AgGe2AsS6 in C2/c, No. 15 | r2SCAN shifted to the HSE06 gap | refractive index n (λ → ∞) 2.75 | clamped-ion dielectric permittivity ε(∞) 7.58 | refractive index n (λ = 589 nm) 3.11 | static electronic birefringence 0.357 | 589 nm birefringence 0.508 | direct-transition absorption onset at α = 1 × 10⁴ cm⁻¹ 2.28 eV
Nb3Se5 in P1, No. 1 | r²SCAN | mean Bader effective charge QB of Nb 1.42 e | mean Bader effective charge QB of Se -0.85 e
LaMoN3 in P4mm | r²SCAN | real permittivity ε′ at 633 nm 11 | imaginary relative permittivity (2nk) at 633 nm 3.4
HoMo3B7 in Pnma, No. 62 | r²SCAN | ρλ product along the least favorable axis 32.6 ×10⁻¹⁶ Ω m²
NiCuGa6 in Cmmm, No. 65 | r²SCAN | ratio of absorption cross-section to particle volume for a small sphere suspended in water at wavelengths of 400 to 700 nm 9.3 μm²/μm³ | ratio of absorption cross-section to particle volume for a small sphere suspended in water at wavelengths of 700 to 1350 nm 3.4 μm²/μm³
Rb3FeO3 in C2/m | r2SCAN+U | main component Vzz of the EFG tensor at Fe 8.32 ×10²¹ V/m² | asymmetry parameter η of the Fe EFG tensor 0.22
CuPt-ordered InGaSb2 in R3m | GW (G₀W₀@HSE06) | computed direct band gap 0.22 eV | quasiparticle weight at the valence band maximum 0.75 | quasiparticle renormalization factor Z at the CBM 0.75; vs measured: Ga0.5In0.5Sb (alloy, F-43m): band gap = 0.34 eV
Y2Pt3AlSi4 in P-4m2, No. 115 | r²SCAN | real permittivity ε′ at 633 nm 4.1 | imaginary relative permittivity (2nk) at 633 nm 15